- CoNi5Cu4 (P4/mmm, No. 123), -0.8% uniaxial strain along [100]: DFT (PBEsol) largest single-site spin moment (m_max) 1.648 μB, strain energy E_s 0.520 meV/atom, uniaxial stress (+ tensile, − compressive) -1.909 GPa
- sodium hexafluoroiridate(IV) (P-31m, No. 162), at 10 GPa: HISS largest single-site spin moment (m_max) 0.644 μB